Q: What does DFT-PBEsol give for Cd<sub>2</sub>MnZnTe<sub>4</sub> in Cm, monoclinic (under uniaxial strain of +3% in the [100] direction)?
A: The longest Mn bond length in the first coordination shell is 2.726 Å and the average transverse strain is -0.892 %.

Q: What does DFT-PBE give for MnGe<sub>3</sub>S<sub>2</sub>Se<sub>2</sub> in Imm2, orthorhombic (biaxially strained by -3% in the (001) plane)?
A: The longest Mn bond length in the first coordination shell is 2.929 Å and the relative change in the (001) interplanar spacing is 1.189 %.

Task: estimate the DFT-PBEsol result for MnCoFe<sub>6</sub> in Pmm2, orthorhombic (P = 16 GPa).
Answer: longest Mn bond length in the first coordination shell 2.413 Å and ΔV/V<sub>0</sub> -4.429 %

Q: What does DFT-PBEsol give for W<sub>3</sub>MnCo<sub>4</sub>P<sub>4</sub> in Pm, monoclinic (biaxially strained by +0.8% in the (010) plane)?
A: The longest Mn bond length in the first coordination shell is 2.523 Å.

Task: estimate the DFT-PBE result for MnNiCl4 in Cmmm.
Answer: longest Mn bond length in the first coordination shell 2.547 Å

Q: What does DFT-PBEsol give for NiMn in Amm2, orthorhombic (P = 15 GPa)?
A: The longest Mn bond length in the first coordination shell is 2.436 Å and the ΔV/V<sub>0</sub> is -6.748 %.

Task: estimate the DFT (r2SCAN) result for beta-manganese pyrovanadate in C2/m, monoclinic (biaxially strained by +3% in the (100) plane, cell otherwise fixed) (remark: doubtful).
Answer: longest Mn bond length in the first coordination shell 2.231 Å

Q: What does DFT-PBEsol give for MnPtTe<sub>2</sub> in Imm2, orthorhombic (biaxially strained by +3.6% in the (001) plane)?
A: The longest Mn bond length in the first coordination shell is 2.874 Å and the relative change in the (001) interplanar spacing is -4.013 %.